First-principles data

[DFT (PBEsol)] HfSi2O6 (space group C222): volume = 17 Å³ per atom
[DFT (PBE)] Mg3O2Se (space group P-3m1): volume = 13 Å³ per atom